Calculated properties

[r2SCAN] Li₂Mg₅Ti₃O₅N₃F₂ in P4/mmm: magnetic moment = 0.00 μB/atom
[r²SCANh] PdGe₁₁O₂₄ in C2/c: magnetic moment = 0.00 μB/atom
[r²SCAN+rVV10] Lu2HfSnS6 in C2/m: magnetic moment = 0.00 μB/atom
[r²SCAN+rVV10] Bi2Cu4Sb2O4S5 in I4/mmm: magnetic moment = 0.00 μB/atom
[r2SCAN] HfGaGe in Cmcm: magnetic moment = 0.00 μB/atom
[r2SCAN] Pd₃Cu₂Au₁₀ in Cm: magnetic moment = 0.00 μB/atom
[r2SCAN] Pt₃AgSn₆ in P3̄m1: magnetic moment = 0.00 μB/atom
[r²SCAN+rVV10] K2Hf(PO4)2 in P-3: magnetic moment = 0.00 μB/atom